Calculated properties

crystal, space group, case, theory, remark, result
SmFe3(BO3)4, R32, "(01-12) surface, ending in half a plane of O over FeB, half a plane of O and O", r2SCAN+U, 4f levels left out, energy of occupied surface states above the valence band maximum 0.48 eV; lowest empty surface level below the bottom of the conduction band 0.37 eV; direction-averaged surface stress (tensile positive) 1.7 N/m
CdS1−xTex (x = 0.75), "P63mc, #186", random solid solution, HSE06 hybrid DFT, -, calculated electronic band gap 1.47 eV
Sc5Rh4Si10(100) slab, "P4/mbm, #127", "terminated by a half-occupied layer of ScSi2, with Rh, Si, Sc, Si, Si, Sc, Si, Rh, Rh, Si, Sc, Si, Si, Sc, Si, Rh, ScSi2 and Rh beneath", r2SCAN meta-GGA, -, outward displacement of the outermost Si atoms relative to the slab centre -0.12 Å; outward displacement of the outermost Sc atoms relative to the slab centre -0.28 Å
LaMg4Pd(100) slab, "Pmma, #51", "Mg-terminated, with Mg and LaMgPd beneath and, on the other side, Mg-terminated, with LaMgPd beneath", r2SCAN meta-GGA, -, mean surface energy γ 0.98 J m-2; azimuthally averaged mean surface stress (tensile > 0) 0.5 N/m
α-Al2O3, "R-3c, #167", Si_Al–Zr_Al, HSE06 hybrid DFT, some electrons of Si_Al–Zr_Al(-4) may be the host's own; shallow levels aren't counted, minimum stable charge -4 e
Mg2CdSeS2, "Cmc21, #36", "point defect Al_Mg, defect formation energy minimized over growth conditions", r2SCAN+rVV10 with HSE06 band edges, -, ΔE_f(q = +1) with the Fermi energy at the VBM -2.32 eV; ΔE_f(q = 0) with the Fermi energy at the VBM 1.05 eV; ΔE_f(q = -1) with the Fermi energy at the VBM 4.66 eV
Zn2OS, I-42d, "(101) surface, ending in half a plane of Zn over S, from the bulk band edges", r2SCAN meta-GGA, -, valence band maximum below the vacuum level 6.28 eV
RbSb2, C2/m, interstitial H, HSE06 hybrid DFT, -, transition level (-1/+1) above E_v 0.65 eV; transition level (-1/+1) below E_c 0.24 eV